DFT results

Q: What does r2SCAN give for Be₄SO₃ in #8 (remark: doubtful: it includes the strain energy of another functional's geometry)?
A: The BeO–BeS mixing energy (P63mc endmembers as reference) is 298.8 meV atom⁻¹.

Task: estimate the PBEsol+D3(BJ) result for Be₆S₅O in #157 (remark: doubtful: it includes the strain energy of another functional's geometry).
Answer: BeO–BeS mixing energy (P63mc endmembers as reference) 83.45 meV atom⁻¹

Task: estimate the r2SCANh result for Be₃SO₂ in #36.
Answer: BeO–BeS mixing energy (P63mc endmembers as reference) 221.4 meV atom⁻¹